DFT results

## TiFe6Ge4Si2 (P6/mmm)
PET-OMat-S (machine-learned potential) results
ΔH_f: -0.31 eV atom⁻¹

## Zr2PdLi3Al2 (P3m1, No. 156), in the Zr2PdCu3Al2 lattice
SOGGA results
DOS within ~0.2 eV of E_F: 0.641 states/eV per atom

## tetragonal TiIr, uniaxially strained by -2.4% along [001]
WC results
DOS within ~0.2 eV of E_F: 0.989 states/eV per atom
average electron speed at the Fermi level: 4.176 10⁵ m/s
uniaxial stress (tension positive): -4.656 GPa

## BaRhSi (P213, No. 198), -3% (110) biaxial strain, out-of-plane dimension fixed
rMS-RPBEl results
DOS within ~0.4 eV of E_F: 0.680 states/eV per atom